Computed values

Compound  System  Functional  Remark  Energy of the highest filled state with respect to the polar Pca2_1 film's, with the anions as the alignment reference [eV]  CBM relative to the polar Pca21 film's CBM, anion-aligned [eV]
Ga-doped antipolar orthorhombic Pbca Hf₀.₅Zr₀.₅O₂ with 6.25% Ga on the cation sites and 1.56% charge-compensating O vacancies on the O sites  epitaxial constraint: polar phase (111), biaxial strain +1%, orientation of lowest energy for this phase, 1 SQS, Hf₁₅Zr₁₅Ga₂O₆₃  HSE06 on r²SCAN+rVV10 geometries  not checked against measurements  -0.02  0.23
Ca-doped polar orthorhombic ZrO₂ (Pca2₁) with Ca on 3.12% of cation sites and charge-compensating vacancies on 1.56% of O sites  epitaxial constraint: polar phase (111), biaxial strain +2%, orientation of lowest energy for this phase, 1 SQS, Zr₃₁CaO₆₃  HSE06 on r²SCAN+rVV10 geometries  not checked against measurements  0.00  0.00
antipolar orthorhombic (Pbca) Hf0.5Zr0.5O2 with Ca on 3.12% of the cation sites and compensating vacancies on 1.56% of the O sites  clamped to the polar phase's (111) plane at +2% biaxial strain, in its own lowest orientation, one quasi-random Zr16Hf15CaO63 cell  HSE06 on r²SCAN+rVV10 geometries  not checked against measurements  -0.07  0.27
Mg-doped polar orthorhombic ZrO₂ (Pca2₁) with Mg on 3.12% of cation sites and charge-compensating vacancies on 1.56% of O sites  epitaxial constraint: polar phase (111), biaxial strain -3%, orientation of lowest energy for this phase, 1 SQS, Zr₃₁MgO₆₃  HSE06 on r²SCAN+rVV10 geometries  not checked against measurements  0.00  -0.01
Y-doped antipolar orthorhombic Pbca ZrO₂ with 6.25% Y on the cation sites and 1.56% charge-compensating O vacancies on the O sites  epitaxial constraint: polar phase (001), biaxial strain -1%, orientation of lowest energy for this phase, 1 SQS, Zr₃₀Y₂O₆₃  HSE06 on r²SCAN+rVV10 geometries  not checked against measurements  -0.11  -0.04
polar orthorhombic (Pca21) Hf₀.₅Zr₀.₅O₂  epitaxial constraint: polar phase (111), biaxial strain 0%, orientation of lowest energy for this phase, 1 SQS, Hf₁₆Zr₁₆O₆₄  HSE06 on r²SCAN+rVV10 geometries  not checked against measurements  0.00  0.00
monoclinic (P21/c) ZrO2 with Ti on 6.25% of the cation sites  clamped to the polar phase's (111) plane at 0% biaxial strain, in its own lowest orientation, one quasi-random Zr30Ti2O64 cell  HSE06 on r²SCAN+rVV10 geometries  not checked against measurements; the monoclinic phase is strongly distorted  -0.22  0.17
tetragonal polymorph of HfO₂ (P42/nmc) with cerium replacing 6.25% of the host cations  epitaxial constraint: polar phase (001), biaxial strain -3%, orientation of lowest energy for this phase, 1 SQS, Hf₃₀Ce₂O₆₄  HSE06 on r²SCAN+rVV10 geometries  not checked against measurements  -0.12  -0.01
polar orthorhombic (Pca21) HfO2 with Ba on 3.12% of the cation sites and compensating vacancies on 1.56% of the O sites  clamped to the polar phase's (111) plane at +2% biaxial strain, in its own lowest orientation, one quasi-random Hf31BaO63 cell  HSE06 on r²SCAN+rVV10 geometries  not checked against measurements  0.00  0.00
antipolar o-ZrO₂ (Pbca) with Ge substituted at 6.25% of the cation sites  epitaxial constraint: polar phase (111), biaxial strain +2%, orientation of lowest energy for this phase, 1 SQS, Zr₃₀Ge₂O₆₄  HSE06 on r²SCAN+rVV10 geometries  not checked against measurements; the polar phase is strongly distorted  0.07  -0.57
Ti-doped m-Hf₀.₅Zr₀.₅O₂ (P21/c), 6.25 cat% Ti  epitaxial constraint: polar phase (001), biaxial strain +1%, orientation of lowest energy for this phase, 1 SQS, Hf₁₅Zr₁₅Ti₂O₆₄  HSE06 on r²SCAN+rVV10 geometries  not checked against measurements  -0.04  -0.03
tetragonal (P42/nmc) ZrO2 with Sr on 3.12% of the cation sites and compensating vacancies on 1.56% of the O sites  clamped to the polar phase's (001) plane at -1% biaxial strain, in its own lowest orientation, one quasi-random Zr31SrO63 cell  HSE06 on r²SCAN+rVV10 geometries  not checked against measurements  -0.05  0.35